First-principles data

third transition state in the aqueous cleavage of the Si-O bond of SiH3-OSiH3 (a cluster model of hydrogen silsesquioxane) by acid hydrolysis with H3O⁺, 3 further explicit waters, etchant at 1 mol/L, associative path; at this point: Si-O breaks and H transfer by ωB97M-V/SMD//B3LYP-D4 => Si-O Wiberg bond order (bond to the leaving group) 0.24, intrinsic atomic orbital charge on the central Si 0.98 e, intrinsic atomic orbital charge on the leaving O -0.86 e